formula & symmetry & case & theory & remark & surface energy [J/m²] \\
\hline
PdNiAu6 & I4/mmm & (100) surface, 6.0 Å film & r²SCAN & doubtful & 1.22 \\
Zr₂N₂S & P3̄m1, No. 164 & (112̄0) slab, d_slab = 5.4 Å & GGA-PBEsol & - & 1.78 \\
CaNiGa₄ & Pmma, No. 51 & (001) slab, d_slab = 13.6 Å & r²SCAN & - & 0.75 \\
Mg₂Pb₃S₃Se₂ & R3̄m, No. 166 & (112̄0) slab, d_slab = 4.0 Å & HSE & - & 0.16 \\
Mg3RhAg2 & P-3m1 & (10-10) surface, 7.8 Å film & HSE & doubtful: it includes the strain energy of another functional's geometry & 1.21 \\
MgLu₂Ge₂ & P4/mbm, No. 127 & (100) slab, d_slab = 14.1 Å & PET-OMAD-S (machine-learned potential) & - & 1.33 \\
TiAlN₂ & R3̄m, No. 166 & (112̄0) slab, d_slab = 8.7 Å & MACE-MPA-0 (machine-learned potential) & - & 2.21 \\
HfTa₄Ir₅ & P4/mmm, No. 123 & (110) slab, d_slab = 8.1 Å & HSEsol & doubtful: it includes the strain energy of another functional's geometry & 3.15 \\
Rb3Li2I5 & Immm & (010) surface, 6.1 Å film & r2SCAN+D3(BJ)-ATM & - & 0.16 \\
SrGaSiH & P3m1, No. 156 & (112̄0) slab, d_slab = 6.2 Å & PET-MAD-S 1.6 (machine-learned potential) & - & 0.91 \\
InSn₃Bi & P2₁/m, No. 11 & (010) slab, d_slab = 8.0 Å & HISS+SOC & doubtful: it includes the strain energy of another functional's geometry & 0.29 \\
Ga₃Al₂P₄Sb & Imm2, No. 44 & (010) slab, d_slab = 7.9 Å & HSE & doubtful: it includes the strain energy of another functional's geometry & 0.77 \\
Ti₂W & I4/mmm, No. 139 & (110) slab, d_slab = 9.0 Å & r2SCAN+SOC & - & 2.24 \\
cubic double perovskite Ba₂YMoO₆ & - & (110) slab, d_slab = 5.9 Å & SevenNet-l3i5 (machine-learned potential) & - & 0.86 \\
Nb3Rh7 & C2/m & (100) surface, 6.9 Å film & SevenNet-0 (machine-learned potential) & - & 2.13 \\
TaCrAlC & P-6m2 & (11-20) surface, 4.5 Å film & GGA-PBEsol & - & 2.84 \\